Calculated properties

r²SCAN gives Ba2Pt4Zn3Ge in P-4m2 a spectral reflectance R(λ) at 450 nm of 48 %, a spectral reflectance R(λ) at 550 nm of 53 %, a spectral reflectance R(λ) at 633 nm of 61 % and a spectral reflectance R(λ) at 650 nm of 61 %. r²SCAN predicts that Pd4Pt5Sn4 in I4/m has a spectral reflectance R(λ) at 450 nm of 50 %, a spectral reflectance R(λ) at 550 nm of 53 %, a spectral reflectance R(λ) at 633 nm of 57 % and a spectral reflectance R(λ) at 650 nm of 58 %. r²SCAN predicts that La2YRh4Sn3 in P-4m2 has a spectral reflectance R(λ) at 450 nm of 51 %, a spectral reflectance R(λ) at 550 nm of 50 %, a spectral reflectance R(λ) at 633 nm of 46 % and a spectral reflectance R(λ) at 650 nm of 46 %. r²SCAN gives DyAuPb in F-43m a spectral reflectance R(λ) at 450 nm of 53 %, a spectral reflectance R(λ) at 550 nm of 57 %, a spectral reflectance R(λ) at 633 nm of 57 % and a spectral reflectance R(λ) at 650 nm of 57 %. r²SCAN gives VCoNiAl in F-43m a spectral reflectance R(λ) at 450 nm of 48 %, a spectral reflectance R(λ) at 550 nm of 55 %, a spectral reflectance R(λ) at 633 nm of 53 % and a spectral reflectance R(λ) at 650 nm of 52 %. r²SCAN gives Ba2Ag4In3Ga in P-4m2 a spectral reflectance R(λ) at 450 nm of 60 %, a spectral reflectance R(λ) at 550 nm of 68 %, a spectral reflectance R(λ) at 633 nm of 71 % and a spectral reflectance R(λ) at 650 nm of 71 %. r²SCAN gives Pr9Ga4 in I4/m a spectral reflectance R(λ) at 450 nm of 56 %, a spectral reflectance R(λ) at 550 nm of 56 %, a spectral reflectance R(λ) at 633 nm of 57 % and a spectral reflectance R(λ) at 650 nm of 58 %. r²SCAN predicts that La2AgC2 in C2/c has a spectral reflectance R(λ) at 450 nm of 31 %, a spectral reflectance R(λ) at 550 nm of 48 %, a spectral reflectance R(λ) at 633 nm of 52 % and a spectral reflectance R(λ) at 650 nm of 52 %. r²SCAN gives Hf6PtAl2 in P-62m a spectral reflectance R(λ) at 450 nm of 53 %, a spectral reflectance R(λ) at 550 nm of 50 %, a spectral reflectance R(λ) at 633 nm of 49 % and a spectral reflectance R(λ) at 650 nm of 49 %. r²SCAN gives Pd7ZnSb2 in I4/mmm a spectral reflectance R(λ) at 450 nm of 56 %, a spectral reflectance R(λ) at 550 nm of 60 %, a spectral reflectance R(λ) at 633 nm of 62 % and a spectral reflectance R(λ) at 650 nm of 63 %. r²SCAN gives ScPt2In7 in I4/mmm a spectral reflectance R(λ) at 450 nm of 65 %, a spectral reflectance R(λ) at 550 nm of 63 %, a spectral reflectance R(λ) at 633 nm of 59 % and a spectral reflectance R(λ) at 650 nm of 59 %. r²SCAN predicts that YScHf2P4 in P2/m has a spectral reflectance R(λ) at 450 nm of 39 %, a spectral reflectance R(λ) at 550 nm of 33 %, a spectral reflectance R(λ) at 633 nm of 30 % and a spectral reflectance R(λ) at 650 nm of 30 %. r²SCAN gives HfTi5C4 in C2/m a spectral reflectance R(λ) at 450 nm of 43 %, a spectral reflectance R(λ) at 550 nm of 44 %, a spectral reflectance R(λ) at 633 nm of 45 % and a spectral reflectance R(λ) at 650 nm of 45 %. r²SCAN gives Mo2RuSi in Immm a spectral reflectance R(λ) at 450 nm of 58 %, a spectral reflectance R(λ) at 550 nm of 56 %, a spectral reflectance R(λ) at 633 nm of 57 % and a spectral reflectance R(λ) at 650 nm of 57 %. r2SCAN+rVV10 gives Ba2SnGeN in P21/m a spectral reflectance R(λ) at 450 nm of 34 %, a spectral reflectance R(λ) at 550 nm of 38 %, a spectral reflectance R(λ) at 633 nm of 35 % and a spectral reflectance R(λ) at 650 nm of 35 %. r²SCAN predicts that NbO2 in P-1 has a spectral reflectance R(λ) at 450 nm of 17 %, a spectral reflectance R(λ) at 550 nm of 26 %, a spectral reflectance R(λ) at 633 nm of 26 % and a spectral reflectance R(λ) at 650 nm of 25 %.